Calculated properties

We ran DFT-r2SCAN on AlTaO4 in I41/a and found that its total magnetic moment per atom is 0.00 μB/atom. We ran DFT-r2SCAN on TaWO$_4$ in I4$_1$md and found that its total magnetic moment per atom is 0.00 μB/atom.